DFT results

formula & space group & case & functional & remark & result \\
\hline
Pt(001)/BeO(11−20) interface & - & - & r²SCAN+rVV10 with HSE06 band edges & - & n-type Schottky barrier height 5.84 eV \\
LaNi$_2$(110) (Fd-3m) on Sr$_2$SnS$_4$(100) (Ama2) & - & - & r²SCAN+rVV10 & - & d$_{min}$ (film–substrate) 2.16 Å; interface dipole (ID) -0.00959 eV \\
Ba$_2$Nb$_5$O$_9$(001) (P4/mmm) on AlSb(100) (F-43m), lattice match 2 & - & - & r²SCAN+rVV10 & this method failed a lab check: work of separation & separation work 1.46 J/m2 \\
Al(100) (Fm-3m) on MgTe(10-10) (P6$_3$mc), lattice match 3 & - & - & r²SCAN+rVV10 & - & d$_{min}$ (film–substrate) 2.76 Å; interface dipole (ID) -0.436 eV \\
Zr3P & I-4 & (150) surface & r2SCAN & - & γ$_{surf}$ 1.86 J/m2 \\
CrO$_2$(100) (P4$_2$/mnm) on SrMg(100) (Pm-3m), lattice match 2 & - & - & r²SCAN+rVV10 & - & separation work 4.61 J/m2; d$_{min}$ (film–substrate) 1.88 Å; work function difference (CrO$_2$ minus SrMg) 2.96 eV \\
Sr$_2$NBr(10-14) (R-3m)/BaTiO$_3$(210) (P4mm) & - & - & r²SCAN+rVV10 with HSE06 band edges & - & VBO (Sr$_2$NBr − BaTiO$_3$) 1.12 eV; CBO (Sr$_2$NBr − BaTiO$_3$) 0.718 eV \\
RbF(100) (Fm-3m) on BaNb$_2$O$_6$(001) (C222$_1$), lattice match 2 & - & - & r²SCAN+rVV10 & - & separation work 1.17 J/m2; d$_{min}$ (film–substrate) 2.02 Å; interface dipole (ID) -2.21 eV \\
Os(0001)/MoC(10−10) interface & - & - & r²SCAN+rVV10 & - & ideal work of separation (W$_{sep}$) 5.37 J/m2; W$_{ad}$ (capped at 2γ_metal) 5.37 J/m2; contact angle (CA) 61.7 degrees; interface distance d$_{int}$ 1.53 Å \\
P63mc ZnO(11-20) on F-43m BeSe(110) & - & - & r²SCAN+rVV10 & - & separation work 0.852 J/m2; d$_{min}$ (film–substrate) 1.50 Å; interface dipole (ID) -0.915 eV \\
ScCl$_3$(0001) (R-3)/V$_2$O$_5$(001) (P2$_1$/m) & - & - & r²SCAN+rVV10 with HSE06 band edges & - & VBO (ScCl$_3$ − V$_2$O$_5$) 0.924 eV; CBO (ScCl$_3$ − V$_2$O$_5$) 3.24 eV \\
P-6m2 WC(10-11) on P63/mmc MnAs(10-10) & - & - & r²SCAN+rVV10 & - & separation work 2.33 J/m2; d$_{min}$ (film–substrate) 2.19 Å; work function difference (WC minus MnAs) -0.617 eV \\
MgTe$_{0.25}$Se$_{0.75}$–MgTe heterointerface, pseudomorphic on Zn$_{0.625}$Cd$_{0.375}$Te(001) & - & - & HSE06+SOC & - & CBO (MgTe − MgTe0.25Se0.75) 0.633 eV; VBO (MgTe0.25Se0.75 − MgTe) -0.404 eV; calculated E$_g$(MgTe0.25Se0.75) 2.79 eV; calculated E$_g$(MgTe) 3.02 eV \\
Pd$_2$Si(11-21) (P-62m) on TiSi$_2$(001) (Fddd), lattice match 4 & - & - & r²SCAN+rVV10 & - & separation work 2.79 J/m2; d$_{min}$ (film–substrate) 2.38 Å; work function difference (Pd$_2$Si minus TiSi$_2$) 1.46 eV \\
P42/mnm MgF2(101) on R-3 ZnPtF6(11-20), fit 2 & - & - & r²SCAN+rVV10 & - & separation work 0.697 J/m2; d$_{min}$ (film–substrate) 1.95 Å; interface dipole (ID) -0.706 eV \\
Mg2Ir2B & Immm & - & r2SCAN & - & −ΔE for reaction with Mg(s) 0.08 eV per Mg atom; first-step mass gain due to Mg uptake 42.2 % \\